First-principles data

| formula | method | remark | n-type Schottky barrier height [eV] | p-type Schottky barrier height [eV] |
|---|---|---|---|---|
| NaF (100) with a Nb (100) overlayer | r2SCAN+rVV10 with HSE06 band edges | this method failed a lab check: a barrier's change between two metals on one substrate | 0.954 | 7.88 |
| Sn in contact with AlP (110) | r2SCAN with HSE06 band edges | this method failed a lab check: a barrier's change between two contacts on one III–V crystal; this method failed a lab check: a barrier's change between two nitrides or other such compounds on Si or Ge | 0.722 | 1.54 |